Computed values

AgCuF$_3$ (silver copper fluoride) in C2/m by r²SCAN -> VB1–VB2 splitting in the spin channel of the VBM 0.01 eV